Calculated properties

- ScCuOTe (space group Pmm2), +3% biaxial strain in the (001) plane, other dimensions held: SevenNet-l3i5 (machine-learned potential) strain-induced change in total energy 21.47 meV/atom, average in-plane stress (tensile positive) 5.710 GPa
- CoPtNi₃Al₃ (space group No. 6), +4.5% [001]/[010] shear strain: SevenNet-0 (machine-learned potential) strain-induced change in total energy 5.607 meV/atom, shear stress 3.268 GPa
- Hf₃Zr₂C₄N (space group No. 8), -3% (100) biaxial strain: PBEsol (remark: doubtful) strain-induced change in total energy 41.98 meV/atom
- SiO2 (space group P6222), +1% biaxial strain in the (0001) plane: PBEsol strain-induced change in total energy 1.179 meV/atom, average in-plane stress (tensile positive) 1.410 GPa